DFT results

compound	space group	case	theory	result	observed
SnTe₂	P3̄m1	-	r2SCAN+rVV10	D_calc 6.712 g/cc; mean nearest-neighbour (NN) spacing 3.009 angstrom; a 4.251 angstrom; unit-cell edge length c 5.911 angstrom; average distance from the Sn site to its 6 nearest neighbors 3.009 angstrom	-
Ba₄Sb₂O	I4mm	-	DFT-HSE06	D_calc 5.256 g/cc; mean nearest-neighbour (NN) spacing 3.016 angstrom; a 5.236 angstrom; unit-cell edge length c 18.64 angstrom; average distance from the Ba site to its first coordination shell 3.519 angstrom	-
Zr₄Fe₂Pt₂Bi₃Sb	C2	-	DFT-HSE06	D_calc 10.81 g/cc; mean nearest-neighbour (NN) spacing 2.655 angstrom; a 13.94 angstrom; unit-cell edge length b 6.310 angstrom; unit-cell edge length c 6.302 angstrom; cell angle beta (conventional cell) 116.4 °	-
Ca₃SbIBr₂	P4/mmm	-	DFT-r2SCAN	D_calc 3.689 g/cc; mean nearest-neighbour (NN) spacing 3.049 angstrom; a 6.261 angstrom; unit-cell edge length c 6.072 angstrom; average distance from the Sb site to its 6 nearest neighbors 3.099 angstrom	-
Ca2Ir	Fm-3m	-	DFT-r2SCAN	D_calc 5.643 g/cc; mean nearest-neighbour (NN) spacing 2.964 angstrom; a 6.844 angstrom; average distance from the Ir site to its 8 nearest neighbors 2.964 angstrom	-
MoAsP	Pmn2₁	-	DFT-r2SCAN	D_calc 6.323 g/cc; mean nearest-neighbour (NN) spacing 2.337 angstrom; As–neighbour distance averaged over the 4 closest atoms 2.463 angstrom; P–neighbour distance averaged over the 4 closest atoms 2.384 angstrom	-
RuMo₃CN	Imm2	-	DFT-r2SCAN	D_calc 9.511 g/cc; mean nearest-neighbour (NN) spacing 2.085 angstrom; a 4.193 angstrom; unit-cell edge length b 4.206 angstrom; unit-cell edge length c 8.216 angstrom; average distance from the Ru site to its 3 nearest neighbors 2.100 angstrom	-
gray tin (Sn)	-	+2.4% biaxial strain in the (001) plane	DFT-r2SCAN	D_calc 5.431 g/cc; mean nearest-neighbour (NN) spacing 2.869 angstrom; minimum distance from Sn to its nearest neighbors 2.869 angstrom; largest Sn–ligand distance in the first coordination shell 2.869 angstrom; strain along the (001) plane normal -2.271 %	unstrained Sn (gray tin, diamond type, Fd-3m): density 5.8 g/cm³
Zn₂Cd₃S₃Te₂	C2	-	DFT-r2SCAN	D_calc 5.197 g/cc; mean nearest-neighbour (NN) spacing 2.479 angstrom; a 13.10 angstrom; unit-cell edge length b 5.935 angstrom; unit-cell edge length c 9.394 angstrom; cell angle beta (conventional cell) 134.2 °	-
dolomite-type BaB₂SnO₆	-	-	DFT-r2SCAN	D_calc 4.803 g/cc; mean nearest-neighbour (NN) spacing 1.578 angstrom; a 5.040 angstrom; unit-cell edge length c 17.62 angstrom; average distance from the Sn site to its 6 nearest neighbors 2.051 angstrom	-
W4GaC2As	P-6m2	-	DFT-r2SCAN	D_calc 14.03 g/cc; mean nearest-neighbour (NN) spacing 2.273 angstrom; a 3.146 angstrom; unit-cell edge length c 12.48 angstrom; average distance from the W site to its 3 nearest neighbors 2.129 angstrom	-
In₂Al₄P₅Bi	P3m1	-	DFT-r2SCAN	D_calc 4.057 g/cc; mean nearest-neighbour (NN) spacing 2.428 angstrom; a 4.069 angstrom; unit-cell edge length c 20.02 angstrom; average distance from the Bi site to its 4 nearest neighbors 2.684 angstrom	-
AlClI₂	P1	-	r2SCAN+D3(BJ)	D_calc 4.083 g/cc; mean nearest-neighbour (NN) spacing 2.538 angstrom; a 6.488 angstrom; unit-cell edge length b 6.687 angstrom; unit-cell edge length c 7.138 angstrom; I–neighbour distance averaged over the 2 closest atoms 2.732 angstrom	-
BaSr₂MgSi₂O₈	P3̄m1	-	DFT-HSE06	D_calc 4.709 g/cc; mean nearest-neighbour (NN) spacing 1.849 angstrom; a 5.502 angstrom; unit-cell edge length c 7.009 angstrom; average distance from the Sr site to its 4 nearest neighbors 2.659 angstrom	-
CuAu-ordered AgInSe2	P-4m2	-	DFT-r2SCAN	D_calc 5.640 g/cc; mean nearest-neighbour (NN) spacing 2.625 angstrom; a 4.215 angstrom; unit-cell edge length c 6.309 angstrom; average distance from the In site to its 4 nearest neighbors 2.618 angstrom	AgInSe2 (chalcopyrite, I-42d): density 5.8 g/cm³
Cs₂AuInH₆	Cm	-	DFT-PBEsol	D_calc 4.781 g/cc; mean nearest-neighbour (NN) spacing 1.969 angstrom; a 8.831 angstrom; unit-cell edge length b 8.971 angstrom; unit-cell edge length c 6.420 angstrom; cell angle beta (conventional cell) 127.1 °	-